Computed values

Within CHGNet 0.3.0 (machine-learned potential), KMoOsO6 (space group P-31m) is found to have a maximum zone-centre vibrational frequency of the computational cell of 621.1 cm⁻¹ and a total energy with respect to the P312-ordered phase of -3.464 meV/atom. Sr2Zn3Ga4Pb (space group P-4m2, #115) (-0.8% uniaxial strain along [110]) was studied in r²SCAN, where its unit-cell parameter a equals 4.422 angstrom, its cell parameter along the c axis equals 11.13 angstrom, its density equals 6.543 g/cm^3, its mean distance to the closest neighbouring atom equals 2.745 angstrom, its minimum first-shell distance around Sr equals 3.349 angstrom and its distance from Sr to its farthest first-shell neighbor equals 4.020 angstrom.